Computed values

amorphous indium-zinc oxide (1:5 In:Zn), Zn atom (with a share of the trapped electrons; neighbours O at 1.94, 1.94 and 2.03 Å; nearest metal In at 2.68 Å; 1.68 Å from the defect) at an O vacancy (charge 0; the missing O was bonded to 1 In and 4 Zn; nearest metals Zn at 1.7 Å, Zn at 1.7 Å, In at 2.3 Å, Zn at 2.3 Å and Zn at 2.4 Å); LAK on r2SCAN geometries (remark: such values missed their lab check; a learned potential made the glass; it may ionize in a larger cell; the sign means little, as η is near 1); ⁶⁷Zn quadrupolar coupling constant C_Q 17.0 MHz; EFG asymmetry parameter η 0.97
amorphous In-Ga-Zn oxide (In:Ga:Zn = 1:2:1), Zn atom (bonded to 4 O; 3.69 Å from the defect) at interstitial H (charge -1; as H on metal; nearest metals Ga at 1.7 Å, In at 2.1 Å, In at 2.4 Å, Zn at 2.8 Å and In at 3.0 Å); r²SCAN (remark: such values missed their lab check; a learned potential made the glass; usually not the lowest form at this charge; includes a lasting rearrangement of the glass); ⁶⁷Zn quadrupolar coupling constant C_Q -21.2 MHz; EFG asymmetry parameter η 0.71
a-InGaZnO (In:Ga:Zn = 5:1:3), Zn atom (bonded to 5 O; 2.35 Å from the defect) at interstitial H (charge -1; as a hydroxyl; nearest metals Zn at 2.4 Å, In at 2.5 Å, In at 2.6 Å, In at 2.9 Å and In at 3.1 Å); r²SCAN (remark: such values missed their lab check; a learned potential made the glass; it may ionize in a larger cell; metals trap two of the electrons, and in HSE06 such forms are almost never as stable as charge +1; includes a lasting rearrangement of the glass); ⁶⁷Zn quadrupolar coupling constant C_Q 15.9 MHz; EFG asymmetry parameter η 0.50
amorphous In-Zn oxide (In:Zn = 1:3), Zn atom (bonded to 4 O; to 5 O without the defect; 3.48 Å from the defect) at an O vacancy (charge +2; the missing O was bonded to 2 In and 2 Zn; nearest metals In at 1.6 Å, Zn at 2.8 Å, In at 2.8 Å, Zn at 3.2 Å and Zn at 3.2 Å); HSE06 on r2SCAN geometries (remark: such values missed their lab check; a learned potential made the glass; includes a lasting rearrangement of the glass); ⁶⁷Zn quadrupolar coupling constant C_Q -15.4 MHz
a-InGaZnO4 obtained at a quenching rate of 3 K ps⁻¹, Zn atom (bonded to 4 O at 1.87 to 2.12 Å), quenched sample no. 5, free of defects; HSE06 on r2SCAN geometries (remark: such values missed their lab check; a learned potential made the glass); ⁶⁷Zn quadrupolar coupling constant C_Q 29.3 MHz
amorphous gallium-zinc oxide (1:2 Ga:Zn), Zn atom (bonded to 4 O; 3.72 Å from the defect) at an O vacancy (charge +2; the missing O was bonded to 4 Zn; nearest metals Zn at 2.2 Å, Zn at 2.6 Å, Zn at 3.0 Å, Ga at 3.1 Å and Zn at 3.2 Å); r²SCAN (remark: such values missed their lab check; a learned potential made the glass); ⁶⁷Zn quadrupolar coupling constant C_Q 14.9 MHz; EFG asymmetry parameter η 0.39
a-InGaZnO (In:Ga:Zn = 2:2:1), Zn atom (bonded to 5 O at 1.97 to 2.18 Å), quenched sample no. 8, free of defects; r²SCAN (remark: such values missed their lab check; a learned potential made the glass); ⁶⁷Zn quadrupolar coupling constant C_Q 20.4 MHz; EFG asymmetry parameter η 0.60
a-InGaZnO (In:Ga:Zn = 1:3:6), Zn atom (bonded to 4 O; 3.30 Å from the defect) at an O vacancy (charge 0; the missing O was bonded to 1 Ga and 3 Zn; nearest metals Zn at 1.4 Å, Zn at 1.6 Å, Zn at 2.0 Å, Ga at 2.5 Å and Zn at 2.9 Å); LAK on r2SCAN geometries (remark: such values missed their lab check; a learned potential made the glass); ⁶⁷Zn quadrupolar coupling constant C_Q 18.6 MHz
amorphous Ga-Zn oxide (Ga:Zn = 2:1), Zn atom (bonded to 4 O at 1.91 to 2.09 Å), defect-free, quenched sample 1; r²SCAN (remark: such values missed their lab check; a learned potential made the glass); ⁶⁷Zn quadrupolar coupling constant C_Q 27.2 MHz; EFG asymmetry parameter η 0.34
a-InGaZnO (In:Ga:Zn = 3:1:2), Zn atom (bonded to 4 O at 1.92 to 2.05 Å), quenched sample no. 6, free of defects; r²SCAN (remark: such values missed their lab check; a learned potential made the glass); ⁶⁷Zn quadrupolar coupling constant C_Q -17.7 MHz; EFG asymmetry parameter η 0.56
a-InGaZnO (In:Ga:Zn = 4:2:3), Zn atom (bonded to 4 O; 2.55 Å from the defect) at an O vacancy holding two H (charge 0; as two H on metals; the missing O was bonded to 3 In and 1 Zn; nearest metals Zn at 2.1 Å, In at 2.2 Å, In at 2.3 Å, In at 2.5 Å and Zn at 3.1 Å); HSE06 on r2SCAN geometries (remark: such values missed their lab check; a learned potential made the glass); ⁶⁷Zn quadrupolar coupling constant C_Q 13.9 MHz
a-InGaZnO (In:Ga:Zn = 1:3:2), Zn atom (bonded to 4 O and 1 H; to 4 O without the defect; 2.05 Å from the defect) at interstitial H (charge -1; as H on metal; nearest metals Ga at 1.6 Å, Zn at 2.0 Å, Ga at 2.6 Å, Ga at 2.9 Å and Ga at 3.0 Å); LAK on r2SCAN geometries (remark: such values missed their lab check; a learned potential made the glass; usually not the lowest form at this charge); ⁶⁷Zn quadrupolar coupling constant C_Q 24.6 MHz